DFT (r2SCAN) gives RbTl3Cl2F2 in R-3m, no. 166 a high-frequency dielectric constant ε∞ (r2SCAN) of 3.74.
DFT (r2SCAN) predicts that KY2SbTe2 in P-3m1 has a high-frequency dielectric constant ε∞ (r2SCAN) of 8.35.
DFT (r2SCAN) predicts that Cs2ZrSnTe4 in Pbcm, no. 57 has a high-frequency dielectric constant ε∞ (r2SCAN) of 9.83.
DFT (r2SCAN) predicts that Si2BP in I-42d, no. 122 has a high-frequency dielectric constant ε∞ (r2SCAN) of 10.32.